DFT results

Task: estimate the hybrid DFT (HSE06) result for MoSeTe in Imm2.
Answer: theoretical minimum direct band gap 1.459 eV

Task: estimate the HISS result for Ge5Si in P21/m.
Answer: theoretical minimum direct band gap 1.366 eV

Q: What does r²SCAN+D3(BJ) give for a nanosheet of 2H-tin disulfide (5 monolayers)?
A: The theoretical minimum direct band gap is 2.094 eV.
In the lab, bulk SnS2 (CdI2 type (C6), P-3m1) shows a smallest direct gap of 2.88 eV (direct transition, optical absorption).

Task: estimate the N12-SX result for the (11-20) surface plane of ordered Rb2Se0.5Te0.5 in R-3m (thickness t = 8.7 Å).
Answer: theoretical minimum direct band gap 2.192 eV